MoReS$_{3}$Se (Cm), neutral S-on-Re antisite (next to 6 S), pure-element reservoirs, 24-atom supercell by optB88-vdW (remark: doubtful: it includes the strain energy of another functional's geometry) => formation energy 3.28 eV
rhombohedral CdMg3O7Zn3 (R3m, #160), neutral Mg vacancy (VMg) (site 1 of 3), 42-atom cell, from the pure elements by GAM (remark: doubtful: it includes the strain energy of another functional's geometry) => formation energy 7.42 eV
cubic F6MoSr (Fm-3m, #225), neutral Mo vacancy (VMo), 32-atom cell, from the pure elements by TM (remark: doubtful: it includes the strain energy of another functional's geometry) => formation energy 13.69 eV
monoclinic Ga2GeSr2 (C2/m, #12), neutral Ge vacancy (VGe), 30-atom cell, from the pure elements by r2SCAN => formation energy 2.21 eV
trigonal Ir2NiSc3Sn3 (P31m, #157), neutral Sc-on-Ir antisite (ScIr), 27-atom cell, from the pure elements by PET-OMat-S (machine-learned potential) => formation energy 1.78 eV
orthorhombic AlGa3P3Sb (Pmm2, #25), neutral P-on-Sb antisite (PSb), 32-atom cell, from the pure elements by PET-OMat-S+D3(BJ) (machine-learned potential) => formation energy -0.85 eV
tetragonal Br6SeTl2 (I4/m, #87), neutral Se-on-Br antisite (SeBr) (site 1 of 2), 36-atom cell, from the pure elements by HSE06 (remark: doubtful: it includes the strain energy of another functional's geometry) => formation energy 1.98 eV
SnGe4SiN8 (I-4), neutral Si-on-Ge antisite, 28-atom cell, from the pure elements by r2SCAN+D3(BJ)-ATM => formation energy -2.44 eV
WMo8Pt3 (P2/m), neutral Mo vacancy (site 4 of 5), 24-atom cell, from the pure elements by HSE06 (remark: doubtful: it includes the strain energy of another functional's geometry) => formation energy 2.89 eV
WMo2S6 (Cm), neutral Mo vacancy, 36-atom cell, from the pure elements by HSE06+D3(BJ) (remark: doubtful: it includes the strain energy of another functional's geometry) => formation energy 8.10 eV
BaAg2GeS4 (I222), neutral Ag-on-Ba antisite, 32-atom cell, from the pure elements by r2SCAN+SOC (remark: doubtful: it includes the strain energy of another functional's geometry) => formation energy 5.77 eV
BeZn2Se2Te (P3m1), neutral Te vacancy, 24-atom cell, from the pure elements by PBEsol => formation energy 3.72 eV
cubic CrNb (Pm-3m, #221), neutral Nb vacancy (VNb), 32-atom cell, Cr-rich by PET-OMat-S (machine-learned potential) => formation energy 4.38 eV
tetragonal Ga5Sr2Zn3 (P-4m2, #115), neutral Zn vacancy (VZn) (4-fold site), 30-atom cell, from the pure elements by PET-MAD-S 1.6 (machine-learned potential) => formation energy 0.90 eV
orthorhombic MnPd5 (Amm2, #38), neutral Pd vacancy (VPd) (site 1 of 3), 36-atom cell, Pd-rich by PBEsol => formation energy 1.29 eV
layered perovskite F4K2Zn, neutral F vacancy (VF) (2-fold site), 35-atom cell, from the pure elements by SevenNet-l3i5 (machine-learned potential) => formation energy 4.26 eV
triclinic Ag7Al (P-1, #2), neutral Ag vacancy (VAg) (site 3 of 4), 24-atom cell, Ag-rich by r2SCAN+rVV10 => formation energy 0.90 eV
Al2Mg2S2Se3, neutral Al-on-Mg antisite (AlMg) in a sheet, 36-atom cell, from the pure elements by MACE-MPA-0+D3(BJ) (machine-learned potential) => formation energy 0.91 eV
rhombohedral Ba3IrNaO6 (R-3c, #167), neutral Ba vacancy (VBa), 44-atom cell, from the pure elements by r2SCAN (remark: doubtful: two programs disagree under PBEsol) => formation energy 5.51 eV
SrInP (P3m1), neutral P vacancy, 27-atom cell, from the pure elements by r2SCAN+rVV10 (remark: doubtful) => formation energy 2.83 eV
rhombohedral Ga2Mg3O6 (R3m, #160), neutral O vacancy (VO) (site 3 of 6), 33-atom cell, from the pure elements by r2SCAN => formation energy 4.31 eV
HfAuIn (I4/mmm), neutral In vacancy, 30-atom cell, from the pure elements by PET-OMAD-S (machine-learned potential) => formation energy 1.14 eV
hexagonal Ca3InN3 (P63/m, #176), neutral H in an interstitial position (H_i), 28-atom cell, from the pure elements by MS1 (remark: doubtful: it includes the strain energy of another functional's geometry) => formation energy -0.23 eV
MgGa2 (Fd-3m), neutral Ga vacancy, 48-atom cell, Ga-rich by PBEsol (remark: doubtful) => formation energy -0.04 eV